Simulation summary

formula  space group  method  result  expt.
trigonal praseodymium oxysulphide  P-3m1, #164  DFT-r2SCAN  density of states effective mass for electrons 1.1 m0; Nc at 300 K 2.7e+19 cm^-3; energy separation to the next conduction band 2.14 eV; effective mass of a hole (m*h) 1.4 m0; valence-band density-of-states effective mass 2.8 m0; effective DOS Nv (T = 300 K) 1.2e+20 cm^-3  -
fluorite-type ScH2  Fm-3m  DFT-r2SCAN  shear modulus G 73.3 GPa; Young modulus 177 GPa; ν 0.21; crystal density 2.89 g cm⁻³; modulus of hydrostatic compression 101 GPa; universal anisotropy index A^U 0.20  density 2.851 g/cm³ (CaF2 type, 298 K), bulk modulus 114 GPa
cubic Cs4KCd3F12  Im-3m, #229  DFT-r2SCAN  principal EFG component Vzz at the Cs site 1.95 ×10²¹ V/m²; asymmetry parameter η of the Cs EFG tensor 0.00; abs(CQ) for Cs 0.162 MHz; frequency of the uppermost Cs NQR line 0.035 MHz; principal EFG component Vzz at the K site 0.00 ×10²¹ V/m²; principal EFG component Vzz at the Cd site -8.01 ×10²¹ V/m²  -
orthorhombic USnS3  Pnma, #62  r2SCAN+rVV10  μ_0M_s 0.17 T; spin polarization P at the Fermi energy 100 %  -